Simulation summary

Co$_3$Pt$_4$Ni intermetallic in I4/mmm, (100) face, 3.8 Å thick layer
functional: r2SCAN
work function Φ: 5.18 eV

AuPd2InSn2 in P-3m1, (11-20) surface, 4.6 Å film
functional: HSE06
work function Φ: 4.56 eV

YAgCuIn intermetallic in F$\bar{4}$3m, (110) face, 9.5 Å thick layer
functional: r2SCAN
work function Φ: 3.77 eV

Hf$_2$Nb$_3$C$_2$N$_3$ in C2/m, (100) face, 13.8 Å thick layer
functional: optB88-vdW
work function Φ: 4.81 eV

Hf$_2$TaC$_2$N in P3m1, (11$\bar{2}$0) face, 4.8 Å thick layer
functional: HSE06
work function Φ: 3.62 eV

Hf2Ni3Cu4 in C2/m, (001) surface, 6.0 Å film
functional: PBEsol
work function Φ: 4.87 eV

Y$_2$Pt intermetallic in Pnma, (001) face, 17.4 Å thick layer
functional: v2-sregTM
work function Φ: 2.94 eV

TiCoAs (titanium cobalt arsenide) in Pnma, (010) face, 7.3 Å thick layer
functional: MS-B86bl
work function Φ: 4.18 eV

La$_2$Sc intermetallic, (110) slab, approximately 10 Å thick, with Ce on the outermost La sites
functional: PBEsol
work function Φ: 3.13 eV

YRhZn intermetallic in P$\bar{6}$2m, (10$\bar{1}$0) face, 6.1 Å thick layer
functional: PBEsol
work function Φ: 3.38 eV

Ti$_4$RuAlN$_2$ (titanium ruthenium aluminum nitride) in P$\bar{6}$m2, (11$\bar{2}$0) face, 4.4 Å thick layer
functional: r2SCAN+SOC
work function Φ: 3.70 eV

Ta$_3$WMo$_2$ intermetallic in Cmmm, (100) face, 4.6 Å thick layer
functional: HSEsol+SOC
work function Φ: 4.87 eV

V$_3$W$_3$Cr$_2$ intermetallic, (010) slab, t$_{film}$ ≈ 8 Å, surface ∥ parent {110}_tet, Ta replacing the outermost V
functional: r2SCAN
work function Φ: 4.87 eV

Au4Al3 in I4/mmm, (110) surface, 12.2 Å film
functional: HSE06
work function Φ: 4.70 eV

AuSnAs (gold tin arsenide) in C2, (100) face, 13.3 Å thick layer
functional: OFR2
work function Φ: 4.84 eV

CaSc$_4$Ni$_5$ intermetallic in P4/mmm, (110) face, 4.5 Å thick layer
functional: r2SCAN
work function Φ: 3.00 eV